[r2SCAN+rVV10] P42/nmc-phase HfO2 with 12.5% Y and 6.25% Si cation substitution, compensated by vacancies on 3.12% of the O sites, unstressed, disorder represented by a single Hf26Y4Si2O62 quasirandom cell: effective coordination number of O = 3.1, mean bond length of O = 2.082 Å
[r2SCAN+rVV10] wurtzite GaN with Be on 2.08% of the cation sites and O on 2.08% of the anion sites, stress-free, one quasi-random Ga47BeN47O cell: effective coordination number of O = 3.5, mean bond length of O = 1.981 Å
[r2SCAN+rVV10] tetragonal ZrO2:Y,Nb (P42/nmc, 6.25% Y and 6.25% Nb relative to all cations), Zr28Y2Nb2O64 SQS supercell, one configuration, matched to the polar phase's (001) plane at 0% biaxial strain, own lowest-energy orientation: effective coordination number of O = 3.1, mean bond length of O = 2.136 Å
[r2SCAN+rVV10] Y:Hf0.5Zr0.5O2 in the antipolar Pbca phase, 6.25 cation% Y, with compensating V_O on 1.56% of O sites, Hf15Zr15Y2O63 SQS supercell, one configuration, matched to the polar phase's (111) plane at 0% biaxial strain, own lowest-energy orientation: effective coordination number of O = 3.4, mean bond length of O = 2.143 Å
[r2SCAN+rVV10] HfO2 in the polar orthorhombic Pca2_1 structure with Y replacing 3.12% and Gd replacing 3.12% of the cations, charge-balanced by vacancies on 1.56% of the O sites, unstressed, disorder represented by a single Hf30YGdO63 quasirandom cell: effective coordination number of O = 3.4, mean bond length of O = 2.133 Å
[r2SCAN+rVV10] polar Pca2₁ Hf0.25Zr0.75O2 containing Ca on 3.12% of cation sites together with compensating O-site vacancies on 1.56% of O sites, unstressed, disorder represented by a single Zr24Hf7CaO63 quasirandom cell: effective coordination number of O = 3.4, mean bond length of O = 2.141 Å
[r2SCAN+rVV10] P42/nmc-phase Hf0.5Zr0.5O2 whose cation sites are 12.5% Sb and whose O sites are 3.12% vacant, the vacancies compensating the dopant, unstressed, disorder represented by a single Hf14Zr14Sb4O62 quasirandom cell (remark: the tetragonal cell is distorted, and is tetragonal only on average): effective coordination number of O = 3.2, mean bond length of O = 2.135 Å
[r2SCAN+rVV10] P42/nmc-phase Hf0.5Zr0.5O2 whose cation sites are 6.25% Lu and whose O sites are 1.56% vacant, the vacancies compensating the dopant, Hf15Zr15Lu2O63 SQS supercell, one configuration, matched to the polar phase's (111) plane at 0% biaxial strain, own lowest-energy orientation: effective coordination number of O = 3.4, mean bond length of O = 2.155 Å
[r2SCAN+rVV10] HfO2:Al,Ge (P21/c monoclinic), Al on 12.5% and Ge on 6.25% of cation sites, compensating vacancies on 3.12% of O sites, unstressed, disorder represented by a single Hf26Al4Ge2O62 quasirandom cell: effective coordination number of O = 3.1, mean bond length of O = 2.054 Å
[r2SCAN+rVV10] Ga:Hf0.5Zr0.5O2 in the antipolar Pbca phase, 6.25 cation% Ga, with compensating V_O on 1.56% of O sites, Hf15Zr15Ga2O63 SQS supercell, one configuration, matched to the polar phase's (111) plane at 0% biaxial strain, own lowest-energy orientation: effective coordination number of O = 3.4, mean bond length of O = 2.126 Å
[r2SCAN+rVV10] tetragonal (P42/nmc) HfO2 with Gd on 6.25% of the cation sites, Ce on 3.12% of the cation sites and compensating vacancies on 1.56% of the O sites, stress-free, one quasi-random Hf29Gd2CeO63 cell: effective coordination number of O = 3.4, mean bond length of O = 2.149 Å
[r2SCAN+rVV10] Hf0.5Zr0.5O2 in the polar orthorhombic Pca2_1 structure doped with Sn at 6.25% of cation sites and containing uncompensated O vacancies at 1.56% of O sites, unstressed, disorder represented by a single Hf15Zr15Sn2O63 quasirandom cell: effective coordination number of O = 3.4, mean bond length of O = 2.136 Å
[r2SCAN+rVV10] polar Pca2₁ Hf0.5Zr0.5O2 containing Gd on 6.25% of cation sites together with compensating O-site vacancies on 1.56% of O sites, (111) film, +1% biaxial strain, one Hf15Zr15Gd2O63 SQS: effective coordination number of O = 3.4, mean bond length of O = 2.147 Å
[r2SCAN+rVV10] Si-substituted Hf0.5Zr0.5O2 with the tetragonal P42/nmc structure and an Si cation fraction of 18.8%, unstressed, disorder represented by a single Hf13Zr13Si6O64 quasirandom cell (remark: the tetragonal cell is distorted, and is tetragonal only on average): effective coordination number of O = 2.4, mean bond length of O = 1.956 Å
[r2SCAN+rVV10] polar orthorhombic (Pca21) Hf0.5Zr0.5O2 with Gd on 3.12% of the cation sites and F on 1.56% of the anion sites, stress-free, one quasi-random Zr16Hf15GdO63F cell: effective coordination number of O = 3.4, mean bond length of O = 2.141 Å, effective coordination number of F = 3.0, mean bond length of F = 2.207 Å
[r2SCAN+rVV10] zinc blende AlN with Be on 2.08% of the cation sites and O on 2.08% of the anion sites, stress-free, one quasi-random Al47BeN47O cell: effective coordination number of O = 3.1, mean bond length of O = 1.858 Å
[r2SCAN+rVV10] Hf0.5Zr0.5O2 + 6.25 at.% Ce (cation basis), orthorhombic Pbca, antipolar, unstressed, disorder represented by a single Hf15Zr15Ce2O64 quasirandom cell: effective coordination number of O = 3.4, mean bond length of O = 2.148 Å
[r2SCAN+rVV10] P42/nmc-phase HfO2 with 12.5% Al and 6.25% Ti cation substitution, compensated by vacancies on 3.12% of the O sites, unstressed, disorder represented by a single Hf26Al4Ti2O62 quasirandom cell (remark: the tetragonal cell is distorted, and is tetragonal only on average): effective coordination number of O = 3.0, mean bond length of O = 2.058 Å
[r2SCAN+rVV10] polar Pca2₁ Hf0.5Zr0.5O2 containing Sc on 6.25% of cation sites together with compensating O-site vacancies on 1.56% of O sites, (111) film, +1% biaxial strain, one Hf15Zr15Sc2O63 SQS: effective coordination number of O = 3.4, mean bond length of O = 2.140 Å
[r2SCAN+rVV10] antipolar Pbca phase of ZrO2 with 6.25% of the cations replaced by Al, another 6.25% by Sc and 3.12% of the O atoms removed for charge compensation, unstressed, disorder represented by a single Zr28Al2Sc2O62 quasirandom cell: effective coordination number of O = 3.3, mean bond length of O = 2.121 Å
[r2SCAN+rVV10] tetragonal HfO2:Sc,P (P42/nmc, 9.38% Sc and 9.38% P relative to all cations), unstressed, disorder represented by a single Hf26Sc3P3O64 quasirandom cell (remark: the tetragonal cell is distorted, and is tetragonal only on average): effective coordination number of O = 2.8, mean bond length of O = 2.006 Å
[r2SCAN+rVV10] P42/nmc-phase Hf0.5Zr0.5O2 whose cation sites are 6.25% Be and whose O sites are 3.12% vacant, the vacancies compensating the dopant, unstressed, disorder represented by a single Hf15Zr15Be2O62 quasirandom cell: effective coordination number of O = 3.1, mean bond length of O = 2.085 Å
[r2SCAN+rVV10] P42/nmc-phase Hf0.5Zr0.5O2 whose cation sites are 12.5% Sc and whose O sites are 3.12% vacant, the vacancies compensating the dopant, Hf14Zr14Sc4O62 SQS supercell, one configuration, matched to the polar phase's (001) plane at 0% biaxial strain, own lowest-energy orientation: effective coordination number of O = 3.4, mean bond length of O = 2.144 Å
[r2SCAN+rVV10] Ca:Hf0.5Zr0.5O2 in the antipolar Pbca phase, 3.12 cation% Ca, with compensating V_O on 1.56% of O sites, Zr16Hf15CaO63 SQS supercell, one configuration, matched to the polar phase's (001) plane at -1% biaxial strain, own lowest-energy orientation: effective coordination number of O = 3.4, mean bond length of O = 2.133 Å
[r2SCAN+rVV10] barium-doped Hf0.5Zr0.5O2, monoclinic P21/c polymorph, 3.12% cation-site substitution, 1.56% of O sites vacant as compensation, Zr16Hf15BaO63 SQS supercell, one configuration, matched to the polar phase's (001) plane at -3% biaxial strain, own lowest-energy orientation: effective coordination number of O = 3.3, mean bond length of O = 2.106 Å
[r2SCAN+rVV10] polar Pca2₁ Hf0.5Zr0.5O2 containing Al on 6.25% of cation sites together with compensating O-site vacancies on 1.56% of O sites, (001) film, -1% biaxial strain, one Hf15Zr15Al2O63 SQS: effective coordination number of O = 3.3, mean bond length of O = 2.108 Å
[r2SCAN+rVV10] Ge-substituted Pca2₁ Hf0.5Zr0.5O2, 6.25% of cation sites, Hf15Zr15Ge2O64 SQS supercell, one configuration, matched to the polar phase's (111) plane at +2% biaxial strain, own lowest-energy orientation: effective coordination number of O = 3.1, mean bond length of O = 2.112 Å
[r2SCAN+rVV10] P21/c ZrO2 with 12.5% of the cations replaced by Lu and 12.5% by Nb, unstressed, disorder represented by a single Zr24Lu4Nb4O64 quasirandom cell: effective coordination number of O = 3.4, mean bond length of O = 2.134 Å
[r2SCAN+rVV10] tetragonal HfO2:Lu,Ta (P42/nmc, 6.25% Lu and 6.25% Ta relative to all cations), unstressed, disorder represented by a single Hf28Lu2Ta2O64 quasirandom cell (remark: the tetragonal cell is distorted, and is tetragonal only on average): effective coordination number of O = 3.2, mean bond length of O = 2.127 Å
[r2SCAN+rVV10] scandium-doped Hf0.5Zr0.5O2, monoclinic P21/c polymorph, 6.25% cation-site substitution, 1.56% of O sites vacant as compensation, unstressed, disorder represented by a single Hf15Zr15Sc2O63 quasirandom cell: effective coordination number of O = 3.4, mean bond length of O = 2.132 Å
[r2SCAN+rVV10] (Be, O)-codoped GaN in the layered hexagonal structure (buckling fixed at zero, 4.17% cation and 4.17% anion substitution, respectively), unstressed, disorder represented by a single Ga46Be2N46O2 quasirandom cell: effective coordination number of O = 2.5, mean bond length of O = 1.817 Å
[r2SCAN+rVV10] P42/nmc-phase Hf0.5Zr0.5O2 whose cation sites are 6.25% Ho and whose O sites are 1.56% vacant, the vacancies compensating the dopant, unstressed, disorder represented by a single Hf15Zr15Ho2O63 quasirandom cell: effective coordination number of O = 3.4, mean bond length of O = 2.158 Å